First-principles data

[optB88-vdW//rev-vdW-DF2] decomposition of adsorbed CHOH to adsorbed CH and adsorbed OH on the Co(0001) surface (remark: the same calculation in rev-vdW-DF2 missed its lab check): activation energy (Ea) relative to the adsorbed reactant state = 0.52 eV
[PBEsol on rescaled r2SCAN geometries] cubic IrAl in Pm-3m, isolated 0.21 nm thick (110) slab, 1 ML, T = 300 K, I ∥ [1-10] (remark: not checked against measurements): ballistic electrical conductance per unit width with a rigid -0.2 eV shift of the Fermi level = 4.24 G₀/nm, ballistic electrical conductance per unit width with a rigid -0.1 eV shift of the Fermi level = 4.20 G₀/nm, ballistic electrical conductance per unit width with a rigid +0.1 eV shift of the Fermi level = 3.90 G₀/nm, ballistic electrical conductance per unit width with a rigid +0.2 eV shift of the Fermi level = 3.80 G₀/nm